Computed values

DD-PBE0 on HSE06 geometries gives the Se_{Si}–V_{Si} center in diamond cubic silicon [Fd-3m, #227] (charge 0, spin 1, about C3v symmetry, nucleus: Si with 4 Si at 2.36 to 2.37 Å, 3.99 Å from the atom with the most spin, mean of 6 alike) (remark: the ground state is unsure) a Voronoi spin population of the atom of 0.032 electrons.